formula	symmetry	system	method	remark	enthalpy difference with respect to the CsCl-type structure [meV per atom]
WRe	R-3m, #166	at 16 GPa	PBE+SOC	doubtful: it includes the strain energy of another functional's geometry	147.8
CuAu-I-type PtMn	-	at 10 GPa, started as Cmmm	LAK	doubtful: it includes the strain energy of another functional's geometry	-1.730
CoFe	R-3m, #166	at 7.5 GPa	r²SCAN	doubtful: it includes the strain energy of another functional's geometry	247.2